| Formula | Symmetry | Case | Theory | Mean screening shift of the Se 3d5/2 core level [eV] |
|---|---|---|---|---|
| H2Se3Ti | P21, #4 | element: Se | r2SCAN meta-GGA | 0.67 |
| BiBrSe | Pnma, #62 | element: Se | r2SCAN meta-GGA | 0.30 |